First-principles data

formula & symmetry & system & theory & lowest optical phonon frequency at Γ (imaginary shown as negative) [cm^-1] \\
\hline
tetragonal CsPbI2Br & P4/mmm, No. 123 & at 4 GPa & GGA-PBEsol & -27.77 \\
cubic YB6 (yttrium hexaboride) & Pm-3m, No. 221 & - & GGA-PBEsol & 106.7 \\
trigonal PdPtSbP & P3m1, No. 156 & - & PET-OMAD-S (machine-learned potential) & 54.70 \\
tetragonal In2PAs & P-4m2, No. 115 & (001) in-plane biaxial strain of +2.4% & revTPSS & 52.42 \\